Simulation summary

| formula | space group | method | result |
|---|---|---|---|
| Lu2Pt2O7 | Fd-3m | PBEsol | volume per atom 11.6 Å3/atom |
| NbCoAl5 | P4/mmm, #123 | PET-OMat-S (machine-learned potential) | c44 70.37 GPa; VRH Poisson's ratio 0.250; polycrystalline P-wave velocity 6.739 km/s; aggregate shear-wave velocity V_S 3.893 km/s; elastic Debye temperature θ_D 515.9 K |